First-principles data

formula & symmetry & theory & calculated E$_{gap}$ [eV] \\
\hline
AlScCs$_{2}$S$_{4}$ & C2 & HSE06 & 4.05 \\
PbBa$_{2}$Li$_{4}$O$_{6}$ & P2$_{1}$/m & r²SCAN & 1.22 \\
GdMg2Au3 & P-3m1 & r²SCAN & 0.00 \\
AlLaH$_{6}$ & R$\bar{3}$m & DD-r²SCANH with spin-orbit coupling & 4.01 \\
ScSeBr & Pmmn & r²SCAN+rVV10 & 1.78 \\
scheelite-type SrMoO4 & I41/a & r²SCANh & 5.08 \\
ScFeCs$_{2}$O$_{4}$ & Pc & r²SCAN+U & 3.48 \\
Be$_{11}$SiB$_{2}$C$_{4}$ & Pmmn & HSE06 & 0.72 \\
Cs2HgSnPo4 & I-42m & r²SCAN+rVV10 & 0.53 \\
ordered Mg$_{0.75}$Cd$_{0.25}$Se & P$\bar{4}$3m & r²SCAN+rVV10 & 2.60 \\
Lu$_{2}$CaO$_{2}$F$_{4}$ & I4/mmm & HSE06 & 6.26 \\
AgLaBaSe$_{3}$ & Cmcm & HSE06 & 2.30 \\
Ga$_{9}$Ni$_{7}$ & P$\bar{3}$1m & GGA-PBE & 0.00 \\
NaI$_{7}$O$_{18}$ & P3 & HSE06 & 4.00 \\
Al(OH)$_{2}$F·H$_{2}$O & Cmc2$_{1}$ & r²SCAN+rVV10 & 5.82 \\
Hg$_{2}$OCl & C2/c & HSE06 & 2.75 \\